{"compound": "Zr2MgO5", "space_group": "No. 63", "method": "DFT (PBE)", "electron effective mass [m_0]": 1.53}
{"compound": "AlGa2ScN4", "space_group": "No. 6", "system": "-2% uniaxial strain along [010]", "method": "DFT (PBE)", "electron effective mass [m_0]": 0.28}
{"compound": "karrooite (MgTi2O5)", "space_group": "Cmcm", "system": "+2% biaxial strain in the (100) plane", "method": "DFT (PBE)", "remark": "doubtful", "electron effective mass [m_0]": 1.87}
{"compound": "PbHfSr2O6", "space_group": "No. 87", "system": "on the lattice of Sr2HfSnO6", "method": "DFT (PBE)", "electron effective mass [m_0]": 0.41}
{"compound": "FeOCl-type titanium nitride bromide", "system": "+1.5% biaxial strain in the (001) plane", "method": "DFT-LDA", "remark": "doubtful: the result may have an error that comes from the set-up or the analysis", "electron effective mass [m_0]": 0.21}
{"compound": "CdNa6Br8", "space_group": "No. 225", "method": "PBE+D3", "electron effective mass [m_0]": 0.43}
{"compound": "TiSn4S8Se2", "space_group": "P3m1", "method": "rev-vdW-DF2", "remark": "doubtful: the gap is so narrow that the bands may be inverted", "electron effective mass [m_0]": 0.45}
{"compound": "Al2GaInS6", "space_group": "No. 8", "method": "DFT (r2SCAN)", "electron effective mass [m_0]": 0.58}
{"compound": "SnMgO2", "space_group": "No. 129", "method": "rev-vdW-DF2", "electron effective mass [m_0]": 0.48}
{"compound": "Li8PbO6", "space_group": "R-3", "system": "+1.6% uniaxial strain along [0001], other dimensions held", "method": "DFT (PBEsol)", "electron effective mass [m_0]": 0.64}
{"compound": "Al4Ga4P7As", "space_group": "No. 156", "system": "+0.5% uniaxial strain along [0001]", "method": "PBE+D3(BJ)", "electron effective mass [m_0]": 0.31}
{"compound": "sulfur (S)", "space_group": "No. 154", "method": "PBE+D3(BJ)", "electron effective mass [m_0]": 1.29}
{"compound": "CdSn3O4", "space_group": "No. 99", "method": "DFT-LDA", "electron effective mass [m_0]": 1.03}
{"compound": "LiFeS2O8", "space_group": "C2/m", "method": "PBE+U", "remark": "doubtful", "electron effective mass [m_0]": 3.71}
{"compound": "LaSrRbTeO6", "space_group": "No. 216", "method": "SCAN", "electron effective mass [m_0]": 0.54}
{"compound": "BeHgCdTe3", "space_group": "No. 156", "system": "+1.5% uniaxial strain along [1-100]", "method": "RPBE", "electron effective mass [m_0]": 0.07}
{"compound": "ScSi2VO8", "space_group": "No. 119", "method": "DFT (PBE)", "electron effective mass [m_0]": 2.58}
{"compound": "YSc2GaN4", "space_group": "P4/mmm", "method": "DFT (PBE)", "electron effective mass [m_0]": 0.22}
{"compound": "CdPbCs2Cl6", "space_group": "No. 123", "system": "+1% biaxial strain in the (001) plane", "method": "DFT (PBEsol)", "electron effective mass [m_0]": 0.37}
{"compound": "beta-tridymite SiO2", "space_group": "P63/mmc", "system": "+1.6% biaxial strain in the (10-10) plane", "measured": "SiO2 (amorphous): electron mass 0.5 m_e (film, tunnelling effective mass, thermally grown thin oxide, Fowler-Nordheim tunnelling)", "method": "DFT (r2SCAN)", "electron effective mass [m_0]": 0.60}
{"compound": "CdMgCl4", "space_group": "I-4", "method": "DFT (PBEsol)", "electron effective mass [m_0]": 0.49}
{"compound": "Cu7InO4", "space_group": "No. 10", "method": "DFT (r2SCAN)", "electron effective mass [m_0]": 0.21}
{"compound": "zinc-blende cadmium telluride", "measured": "electron mass 0.11 m_e (density-of-states)", "method": "DFT-LDA", "electron effective mass [m_0]": 0.05}
{"compound": "magnesium tin nitride (MgSnN2)", "space_group": "No. 156", "method": "LAK", "remark": "doubtful: the gap is so narrow that the bands may be inverted", "electron effective mass [m_0]": 0.09}